Computed values

Calculations on Hf on La's site next to Zr on La's site in hexagonal La2O3 in P-3m1 (charge +1, spin 1/2, about Cs symmetry, nucleus: La with 7 O at 2.39 to 2.65 Å, 4.0 Å from the atom with the most spin, mean of 2 alike) with DFT-HSE06 (remark: this charge is never the stable one; the isotropic part lacks core polarization) yield a principal ¹³⁹La hyperfine coupling of smallest magnitude of 18.4 MHz, a ¹³⁹La A-tensor principal component (intermediate in magnitude) of 19.3 MHz and a principal ¹³⁹La hyperfine coupling of largest magnitude of 20.3 MHz. Calculations on the reaction Ru(cymene)(chd)* → Ru(chd)* + cymene* on Ru(10-15) precovered with 0.6 cymene per nm² (1.69 nm² cell, chd: 1,3-cyclohexadiene, cymene: p-cymene) with harmonic transition-state theory on RPBE//rev-vdW-DF2 (remark: the barrier may be far too high, as the path may not begin at the reactant's lowest pose; the search may have missed a lower arrangement of the layer; may be too fast, as any rise to the separated fragments isn't counted) yield a log10 γ (reaction probability per gas-phase collision with the surface, no blocking by the layer, 300 °C) of -6.3. Calculations on polar orthorhombic (Pca21) ZrO2 with Ho on 18.8% of the cation sites and compensating vacancies on 4.69% of the O sites (stress-free, one quasi-random Zr26Ho6O61 cell, single domain, axis 1 the long one and 3 along the polarization as counted from fluorite) with DFT-PBEsol (remark: not checked against measurements; the polar phase is strongly distorted; a more distorted form of the stress-free polar phase is lower) yield a piezoelectric tensor component e33 of 0.00 C/m², a piezoelectric tensor component e31 of 1.05 C/m², a piezoelectric tensor component e32 of -0.11 C/m², a piezoelectric tensor component e15 of 0.26 C/m² and a piezoelectric tensor component e24 of 0.87 C/m². Calculations on the reaction Ga* + 3 F* + 2 HNMe2(g) → GaF(NMe2)2(g) + 2 HF(g) at the added Ga atom (originally bonded to 6 F) on GaF3(01-12) with a single extra GaF3 formula unit (2.01 nm² supercell) with r2SCAN+rVV10 (remark: this method missed its lab check on which materials etch) yield a ΔE_overall per atom removed of 3.77 eV. Calculations on an O atom (neighbours Ga at 2.03 Å (which has 5 O), Zn at 2.03 Å (4 O), Zn at 2.07 Å (4 O), Zn at 2.12 Å (4 O)) in amorphous Ga-Zn-O with Ga:Zn = 1:5 (no defects, quench #6) with DFT-r2SCAN (remark: not checked against measurements; a learned potential made the glass) yield an O 1s binding energy shift in the initial-state approximation, relative to the O mean in the pristine film of 0.12 eV. Calculations on a complex of a Ge-for-Zr substitution and an O-site vacancy in monoclinic ZrO2 (charge +1, spin 1/2, on the O site with 3 Zr at a mean 2.09 Å, about C1 symmetry, nucleus: O with 1 Ge at 1.82 Å and 2 Zr at 2.07 to 2.18 Å, 1.82 Å from the atom with the most spin) with PBEsol on HSE06 geometries (remark: this charge is never the stable one) yield an isotropic hyperfine interaction with the oxygen-17 nucleus of -38.2 MHz, an anisotropic ¹⁷O hyperfine coupling constant b (A∥ = a + 2b) of -11.6 MHz, an electric quadrupole interaction constant eQV_zz/h of O-17 of -3.60 MHz and a N↑ − N↓ in the atom's Voronoi cell of 0.076 electrons. Calculations on a complex of an O-for-As substitution and a Si-for-Ga substitution in cubic GaAs (charge -1, spin 1/2, about Cs symmetry, nucleus: Si with 1 O at 1.60 Å and 3 As at 2.37 to 2.50 Å, part of the defect, 3.8 Å from the atom with the most spin) with DFT-HSE06 (remark: this charge is never the stable one) yield a N↑ − N↓ in the atom's Voronoi cell of 0.002 electrons. With B3LYP-D4/C-PCM, we obtain for the second intermediate in the aqueous cleavage of the Ge-Ge bond of Ge(OH)-Ge at a corner of a ten-atom cage cut from germanium and capped with H, as on a (111) face (a cluster model of germanium) by water (3 further explicit waters, in pure water, associative path; at this point: with the bond broken and a new group on the center) a d(Ge–Ge) for the bond to the leaving group of 4.150 Å.